Q: What does dielectric-dependent range-separated hybrid r²SCAN give for Si adsorbed on free-standing monolayer 1T-SnS₂ (remark: depends on the cell's size; at one charge the adatom has sunk in, nearly as a split interstitial; the same atoms are lower as another defect; such values missed their lab check)?
A: The acceptor level (1-/0) above E_v is 3.16 eV, the acceptor level (1-/0) below E_c is 0.42 eV and the vacuum-aligned ε(0/-1) is -4.86 eV.

Q: What does r²SCAN give for B on Si's site next to Pt on Si's site in diamond cubic Si [Fd-3m] (in its lowest form at each charge)?
A: The donor level (0/1+) above E_v is 0.17 eV, the shift per unit pressure of the (+1/0) defect level measured from the valence band edge, E_T − E_V is -8 meV/GPa and the pressure dependence of the (+1/0) level depth below E_C, d(E_C − E_T)/dP is -10 meV/GPa.

Task: estimate the HSE06 result for Si in an interstitial position (Siᵢ) in zinc-blende ZnS (remark: a lower state may be missing; the host's gap may be too narrow; this method missed its lab check).
Answer: acceptor level (1-/0) above E_v 2.95 eV and acceptor level (1-/0) below E_c 0.42 eV

Q: What does DD-r²SCAN give for the Sn-vacancy pair (Sn_{Ge}–V_{Si}) in zinc-blende Si₀.₅Ge₀.₅ [F4̄3m] (ordered alloy, lowest-energy configuration for each charge state) (remark: not checked against measurements)?
A: The double acceptor level (2-/1-) above E_v is 0.65 eV, the shift per unit pressure of the (-1/-2) defect level measured from the valence band edge, E_T − E_V is -4 meV/GPa and the pressure dependence of the (-1/-2) level depth below E_C, d(E_C − E_T)/dP is -12 meV/GPa.

Task: estimate the DD-r²SCAN result for Au replacing Zr (Au_{Zr}) in baddeleyite (ZrO₂) (M_tot = 1 μ_B at q = -2, M_tot = 0 μ_B at q = -3, metastable state at q = -2) (remark: it has rearranged away from the named sites).
Answer: triple acceptor level (3-/2-) above E_v 3.35 eV and triple acceptor level (3-/2-) below E_c 2.66 eV

Q: What does DD-r²SCAN give for Os replacing Zn (Os_{Zn}) in wurtzite ZnO (spin magnetic moments of 1 and 0 μB in charge states +3 and +2, respectively)?
A: The triple donor level (2+/3+) above E_v is 1.38 eV and the triple donor level (2+/3+) below E_c is 1.97 eV.

Task: estimate the r²SCAN result for a Ti-site vacancy (V_{Ti}) in antiferrodistortive SrTiO₃ (M_tot = 1 μ_B at q = -1, M_tot = 0 μ_B at q = -2, metastable state at q = -2) (remark: one charge is never the lowest (negative U); depends on the cell's size; may include a distortion of the host itself; this method missed its lab check).
Answer: double acceptor level (2-/1-) above E_v 1.05 eV and double acceptor level (2-/1-) below E_c 1.25 eV

Task: estimate the dielectric-dependent range-separated hybrid r²SCAN result for isolated Si adatom on an unsupported InSe monolayer (remark: the same atoms are lower as another defect; such values missed their lab check).
Answer: donor level (0/1+) above E_v 1.74 eV, donor level (0/1+) below E_c 1.44 eV, vacuum-aligned ε(+1/0) -5.21 eV, acceptor level (1-/0) above E_v 2.47 eV, acceptor level (1-/0) below E_c 0.70 eV and vacuum-aligned ε(0/-1) -4.47 eV

Q: What does HSE06 give for Ru replacing Al (Ru_{Al}) in ordered In₀.₂₅Al₀.₇₅P [P4̄3m] (chemically ordered alloy) (remark: less sure for a partly filled d or f shell; the host's gap may be too narrow)?
A: The donor level (0/1+) above E_v is 0.92 eV, the donor level (0/1+) below E_c is 1.48 eV, the acceptor level (1-/0) above E_v is 1.71 eV and the acceptor level (1-/0) below E_c is 0.70 eV.

Task: estimate the HSE06 result for Nb on As's site in monoclinic As2Se3 [P21/c] (on the 4e site with 3 Se neighbours at a mean 2.43 Å) (remark: less sure for a partly filled d or f shell).
Answer: double donor level (1+/2+) above E_v 0.41 eV, double donor level (1+/2+) below E_c 1.62 eV, donor level (0/1+) above E_v 0.87 eV and donor level (0/1+) below E_c 1.16 eV

Q: What does r²SCAN give for Re on Al's site in wurtzite AlN [P63mc] (net spin 0 μB at charge +4 and 1 μB at charge +3) (remark: an unsure charge correction; one charge would lose its carrier to a band; this method missed its lab check)?
A: The transition level (3+/4+) above E_v is -0.32 eV and the transition level (3+/4+) below E_c is 5.22 eV.

Q: What does dielectric-dependent range-separated hybrid r²SCAN give for Fe on Mo's site beside a vacancy of Te in free-standing monolayer 2H-MoTe2 (remark: the defect holds the carrier little better than the perfect sheet does; a charge is only barely stable; such values missed their lab check)?
A: The double acceptor level (2-/1-) above E_v is 1.81 eV, the double acceptor level (2-/1-) below E_c is 0.10 eV and the vacuum-aligned ε(-1/-2) is -3.59 eV.

Task: estimate the DD-RSH-CAM result for Pt on Ga's site in Ga3AlP4 [P-43m] (an ordered alloy) (remark: spin-orbit coupling matters here, and is left out; less sure for a partly filled d or f shell).
Answer: donor level (0/1+) above E_v 0.63 eV, donor level (0/1+) below E_c 1.74 eV, acceptor level (1-/0) above E_v 1.19 eV, acceptor level (1-/0) below E_c 1.19 eV, double acceptor level (2-/1-) above E_v 1.59 eV and double acceptor level (2-/1-) below E_c 0.78 eV

Q: What does HSE06 give for the Ca-Cd pair (Ca_{Ga}–Cd_{Ga}) in wurtzite GaN [P6₃mc] (ground-state structure at each charge state q) (remark: the spin is unsure; not checked against measurements)?
A: The donor level (0/1+) above E_v is 0.12 eV, the shift per unit pressure of the (+1/0) defect level measured from the valence band edge, E_T − E_V is -3 meV/GPa and the pressure dependence of the (+1/0) level depth below E_C, d(E_C − E_T)/dP is 41 meV/GPa.

Q: What does HSE06 give for Ag in an interstitial position (Agᵢ) in cuprite (Cu₂O) (remark: a lower state may be missing; spin-orbit coupling matters here, and is left out; less sure for a partly filled d or f shell; this method missed its lab check)?
A: The donor level (0/1+) above E_v is 1.40 eV and the donor level (0/1+) below E_c is 0.63 eV.

Q: What does DD-r²SCAN give for the S-Zr pair (S_{O}–Zr_{Si}) in quartz (SiO₂) [P3₂21] (M_tot = 0 μ_B at q = +2, M_tot = 1 μ_B at q = +1, metastable state at q = +1) (remark: it has rearranged away from the named sites)?
A: The double donor level (1+/2+) above E_v is 3.01 eV and the double donor level (1+/2+) below E_c is 7.57 eV.